Simulation summary

Compound	Space group	Functional	Result
Cu2GeS2Te	Imm2	r2SCAN-L	V/N 21.1 Å3/atom
ScGaCO	R-3m	HSE06	calculated E_gap 1.39 eV